First-principles data

Q: What does PBE0 give for an oxygen divacancy (v_O–v_O) in monoclinic gallium oxide?
A: The pair binding energy for (v_O-v_O) (q = +2) from v_O (q = 0) + v_O (q = +2) (> 0 is attractive) is 0.51 eV and the pair binding energy for (v_O-v_O) (q = 0) from v_O (q = 0) + v_O (q = 0) (> 0 is attractive) is 0.14 eV.